With r²SCAN+D3(BJ)-ATM, we obtain for a neutral Ti(i) center in cubic Rb2TiF6 (36-atom supercell) (remark: doubtful: the run may have ended in a false, metastable or unconverged electronic or spin state) a largest on-site spin moment of 1.418 μB. Calculations on TlMnSbI6 (P312) with HISS yield a largest on-site spin moment of 4.746 μB.